Calculated properties

Ca4FeO5 (#166) was studied in r2SCAN+U, where its calculated direct band gap equals 2.89 eV.
Within HSE06, TlSr2TaO6 (I4/m) is found to have a calculated E_gap of 3.83 eV.
Within r2SCAN, Al3CuZr2 (#166) is found to have a total magnetic moment per atom of 0.24 μ_B/atom.
CsFrTe (#62) was studied in r2SCAN+rVV10, where its ΔEf equals -1.23 eV/atom.